Calculated properties

formula; space group; case; theory; remark; result
Al4NAs3; Amm2; -; HSEsol; -; computed E_gap 0.00 eV
LuInC3N6; R3; -; GGA-PBEsol; -; "hole conductivity effective mass (directional harmonic mean) 1.600 m₀; VRH shear modulus G 25.36 GPa; Young's modulus E in the Hill approximation 66.49 GPa; highest phonon frequency at q = 0 for the cell used in the calculation 2077 cm-1; mixing energy relative to Lu₂C₃N₆ and In₂C₃N₆ in the R32 structure 2.336 meV per atom; VRH Poisson's ratio 0.311"
orthorhombic Co6 Pb1 Sn2 Zn3; Immm; -; r²SCAN; -; volume 13.5 Å³/atom
monoclinic Ba2 Ca1 Mg1 Se4; P2/m; -; GGA-PBEsol; without LO-TO splitting; ω_max(Γ) 220 cm-1
monoclinic Bi1 Ca3 I2 Mg1 P1; Pm; -; GGA-PBEsol; -; bulk modulus 29 GPa
HfNbSi4C6; Cm; -; PET-MAD-S 1.6 (machine-learned potential); -; volume 11.7 Å³/atom
W3Mo5; C2; -; r²SCAN; -; density of electronic states g(E) within roughly 0.2 eV on either side of the Fermi level 0.504 states/eV per atom
trigonal S1 Se5 Zr3; P3m1; (0001) plane strained biaxially by +2%; rVV10; -; "ΔE vs. the undeformed cell 7.915 meV per atom; direction-averaged in-plane stress σ_ip (positive for tension) 2.403 GPa"
tetragonal In6 Ir1; P4/mmm; under 2 GPa; r²SCAN; -; minimum optical phonon frequency ω_min at the Γ point (imaginary modes negative) 23.88 cm-1
monoclinic Ge1 Sc1; P2₁/m; -; PET-OMAD-S (machine-learned potential); -; volume 18.5 Å³/atom
tetragonal Au1 Ni1 Pt4; P4/mmm; -; r²SCAN; "doubtful; without LO-TO splitting"; ω_max(Γ) 241 cm-1
tetragonal Sn1 V2; I4/mmm; (100) plane strained biaxially by -1%; r²SCAN; -; minimum optical phonon frequency ω_min at the Γ point (imaginary modes negative) 185.8 cm-1